DFT results

AlB3P4 (space group P-43m)
functional: DFT (PBEsol)
density: 2.782 g/cm3
average nearest-neighbor distance: 2.050 Å
a-axis length: 4.783 Å
mean bond length at the B site for 4-fold coordination: 2.024 Å
mean bond length at the Al site for 4-fold coordination: 2.227 Å

Mg3SnPb2S3Se3 (space group Cm)
functional: DFT (PBE)
density: 5.492 g/cm3
average nearest-neighbor distance: 2.771 Å
a-axis length: 6.969 Å
unit-cell parameter b: 12.07 Å
length of lattice vector c: 7.136 Å
conventional unit cell angle β: 109.0 °